First-principles data

[PET-MAD-S 1.6 (machine-learned potential)] C40 NbSi2: E_f = -0.53 eV per atom; vs measured: formation enthalpy -0.477 eV/atom (298 K)
[MACE-MPA-0 (machine-learned potential)] ZrTaSnSe5S, 2D slab: E_f = -0.84 eV per atom
[PBE] BaSrTiVO6 (Pmmm, orthorhombic): E_f = -2.92 eV per atom
[r2SCAN+D3(BJ)] HfTiSe4 (hafnium titanium selenide) (C2/m, monoclinic): E_f = -1.41 eV per atom
[PET-OMat-S (machine-learned potential)] Cs2NaAlH6 (cesium sodium aluminum hydride) (Fm-3m, cubic): E_f = -0.25 eV per atom
[PBEsol] Pb-Sn compound Pb3Sn (C2/m, monoclinic): E_f = 0.00 eV per atom
[PBE] ScGaO3 (R3c): E_f = -2.68 eV per atom
[PET-MAD-S 1.6 (machine-learned potential)] HfTi2N3 (Immm): E_f = -1.95 eV per atom
[LDA] Al4PSb3 (Amm2, orthorhombic): E_f = -0.22 eV per atom
[LDA] MnP (manganese phosphide) (Pnma, orthorhombic): E_f = -0.76 eV per atom; vs measured: formation enthalpy -113 kJ/mol, or -0.586 eV/atom
[PET-OMAD-S (machine-learned potential)] TaNbCN (R-3m, rhombohedral): E_f = -0.97 eV per atom
[AM05] GaAlAsSb (R3m, rhombohedral) (remark: doubtful: it includes the strain energy of another functional's geometry): E_f = -0.20 eV per atom